Computed values

In at the Σ7 (111) twist grain boundary in fcc Cu, one solute atom per 1.16 nm²; RPBE (remark: the same calculation in r2SCAN missed its lab check); lowest segregation energy, referenced to a substitutional site in bulk Cu (negative values favour segregation): -0.22 eV
Ti segregant at the Ta-terminated Cu(111)/WC-type TaN(0001) coincidence interface, most stable interstitial site that displaces no host atom, one solute atom per 0.66 nm², matched at 4:3 surface cells, rotated by 30°, TaN strained by -0.6% and -0.6%; r2SCAN (remark: not checked against measurements; an idealized interface, with no sites tried inside the TaN); solute segregation energy, referenced to a substitutional site in bulk Cu (negative values favour segregation): 1.02 eV